r2SCAN+D3(BJ) run on Al3P2As (space group Pmn21), (1 0 0) surface plane, 3.9 Å film finished: IP = 6.16 eV
r2SCAN+D3(BJ) run on WSSe (space group P-3m1), 2D sheet, 2 layers finished: IP = 4.73 eV